[HISS] β-Si3N4, defect pair of a nitrogen monovacancy and a substitutional carbon impurity at the nitrogen site (V(N)–C(N)), N sites: CN = 3 to Si, d_avg = 1.73 Å, and CN = 3 to Si, d_avg = 1.74 Å, M = 0 μB (q = +2), 1 μB (q = +1), metastable at q = +1 (remark: one charge is never the lowest (negative U); such values missed their lab check): relaxation energy in charge state +2, from the equilibrium geometry of charge state +1 = 1.83 eV, dimensionless Huang–Rhys coupling constant S for the defect relaxing in charge state +2 from its charge +1 geometry = 55, ħω_eff, charge state q = +2, along the +2/+1 configuration coordinate = 30 meV, relaxation energy in charge state +1, from the equilibrium geometry of charge state +2 = 2.08 eV, dimensionless Huang–Rhys coupling constant S for the defect relaxing in charge state +1 from its charge +2 geometry = 52, ħω_eff, charge state q = +1, along the +2/+1 configuration coordinate = 37 meV
[HISS] 4H-SiC, defect pair of a substitutional sulfur impurity at the carbon site and a substitutional germanium impurity at the silicon site (S(C)–Ge(Si)), hexagonal-site C plus hexagonal-site Si, spin moment 0 μB at q = +2, 1 μB at q = +1 (remark: the pair isn't bound at some charges; such values missed their lab check): relaxation energy in charge state +2, from the equilibrium geometry of charge state +1 = 0.78 eV, dimensionless Huang–Rhys coupling constant S for the defect relaxing in charge state +2 from its charge +1 geometry = 13, ħω_eff, charge state q = +2, along the +2/+1 configuration coordinate = 55 meV, ħω_eff, charge state q = +1, along the +2/+1 configuration coordinate = 45 meV, FWHM at 0 K of the luminescence from hole capture by a centre of charge +1 = 0.54 eV
[DD-r²SCAN] monoclinic HfO2, defect pair of an oxygen monovacancy and a substitutional scandium impurity at the hafnium site (V(O)–Sc(Hf)), O site, CN = 3 (Hf), d_avg = 2.08 Å, M = 0 μB (q = +1), 1 μB (q = 0), metastable at q = 0 (remark: such values missed their lab check): relaxation energy in charge state +1, from the equilibrium geometry of charge state 0 = 1.33 eV, dimensionless Huang–Rhys coupling constant S for the defect relaxing in charge state +1 from its charge 0 geometry = 40, ħω_eff, charge state q = +1, along the +1/0 configuration coordinate = 28 meV, relaxation energy in charge state 0, from the equilibrium geometry of charge state +1 = 1.31 eV, dimensionless Huang–Rhys coupling constant S for the defect relaxing in charge state 0 from its charge +1 geometry = 38, ħω_eff, charge state q = 0, along the +1/0 configuration coordinate = 29 meV
[DD-r²SCAN] aluminum nitride AlN, substitutional technetium impurity at the aluminum site (Tc(Al)), spin-polarized, total moment 5 μB at charge state -1 and 4 μB at charge state -2 (remark: such values missed their lab check): relaxation energy in charge state -1, from the equilibrium geometry of charge state -2 = 0.92 eV, dimensionless Huang–Rhys coupling constant S for the defect relaxing in charge state -1 from its charge -2 geometry = 30, ħω_eff, charge state q = -1, along the -1/-2 configuration coordinate = 25 meV, relaxation energy in charge state -2, from the equilibrium geometry of charge state -1 = 0.71 eV, dimensionless Huang–Rhys coupling constant S for the defect relaxing in charge state -2 from its charge -1 geometry = 22, ħω_eff, charge state q = -2, along the -1/-2 configuration coordinate = 25 meV
[r²SCAN] HfZrO4 [Pc], interstitial N, net spin 0 μB at charge +1 and 1 μB at charge 0 (remark: from an extrapolated curve; such values missed their lab check): relaxation energy in charge state 0, from the equilibrium geometry of charge state +1 = 3.63 eV
[DD-r²SCAN] alpha-quartz SiO2 [P3221], Al on Si's site next to a vacancy of O, net spin 0 μB at charge +1 and 1 μB at charge 0, in a metastable form at charge 0 (remark: one charge is never the lowest (negative U); such values missed their lab check): relaxation energy in charge state +1, from the equilibrium geometry of charge state 0 = 1.86 eV, relaxation energy in charge state 0, from the equilibrium geometry of charge state +1 = 2.07 eV
[HISS] sapphire (Al2O3), defect pair of an oxygen monovacancy and a substitutional fluorine impurity at the oxygen site (V(O)–F(O)), spin-polarized, total moment 1 μB at charge state +2 and 0 μB at charge state +1 (remark: the pair isn't bound at some charges; such values missed their lab check): relaxation energy in charge state +2, from the equilibrium geometry of charge state +1 = 1.80 eV, dimensionless Huang–Rhys coupling constant S for the defect relaxing in charge state +2 from its charge +1 geometry = 29, ħω_eff, charge state q = +2, along the +2/+1 configuration coordinate = 55 meV, relaxation energy in charge state +1, from the equilibrium geometry of charge state +2 = 1.71 eV, dimensionless Huang–Rhys coupling constant S for the defect relaxing in charge state +1 from its charge +2 geometry = 28, ħω_eff, charge state q = +1, along the +2/+1 configuration coordinate = 54 meV
[HSE06] Si, silicon self-interstitial (Si(i)), spin magnetic moments of 1 and 0 μB in charge states +1 and 0, respectively, metastable in charge state 0 (remark: one charge is never the lowest (negative U); such values missed their lab check): relaxation energy in charge state +1, from the equilibrium geometry of charge state 0 = 0.43 eV, relaxation energy in charge state 0, from the equilibrium geometry of charge state +1 = 0.20 eV